Computed values

CdBeS2 (space group I-42d), S vacancy, in the growth that favours it most by r²SCAN with HSE06 band edges => formation energy with Fermi level at valence band top (charge +2) -1.37 eV, formation energy with Fermi level at valence band top (charge +1) 0.22 eV, formation energy with Fermi level at valence band top (charge 0) 1.51 eV, formation energy with Fermi level at valence band top (charge -1) 5.22 eV, formation energy with Fermi level at valence band top (charge -2) 8.83 eV